Calculated properties

Q: What does SOGGA11 give for Fe1 Mn1 Ni3 Pd2 Pt1 (space group Pmmm) (remark: doubtful: it includes the strain energy of another functional's geometry)?
A: The mixing energy relative to MnFePt3Ni3 and MnFePd3Ni3 in the Pmmm structure is 4.739 meV atom⁻¹.